Computed values

When interstitial O at the coincidence interface of B20 CoSi(001) with Ti(0001) (one solute per 1.15 nm² of interface, lattice-matched at 6:15 surface cells with a 0° twist, mismatch strain of 3.4% and -0.5% taken up by Ti) is calculated with r2SCAN meta-GGA (remark: not checked against measurements; an idealized interface, with no sites tried inside the Ti; the partner has distorted; may not be fully relaxed; the host has moments that may be an artifact; the interface was relaxed in a higher electronic state; the conductor would break within itself first), the free-surface segregation energy from an interstitial site in bulk CoSi (negative if bound) (solute on the CoSi fracture surface) is -4.05 eV.
When interstitial H at the coincidence interface of B20 CoSi(001) with Ta-terminated WC-type TaN(0001) (1 solute per 1.54 nm², 8:21 surface unit cell match, twist angle 0°, TaN strain -0.5% and -1.5%) is calculated with r2SCAN meta-GGA (remark: not checked against measurements; an idealized interface, with no sites tried inside the TaN; the host has moments that may be an artifact; the interface was relaxed in a higher electronic state; the conductor would break within itself first), the free-surface segregation energy from an interstitial site in bulk CoSi (negative if bound) (solute on the TaN fracture surface) is -2.37 eV.
We ran r2SCAN meta-GGA on interstitial F at the B20 CoSi(001)/N-terminated TiN(111) interface (1 solute per 1.15 nm², 6:15 surface unit cell match, twist angle 0°, TiN strain 1.5% and -2.4%) (remark: not checked against measurements; an idealized interface, with no sites tried inside the TiN; may not be fully relaxed; the host has moments that may be an artifact; the interface was relaxed in a higher electronic state) and found that its free-surface segregation energy from an interstitial site in bulk CoSi (negative if bound) (solute on the CoSi fracture surface) is -6.44 eV.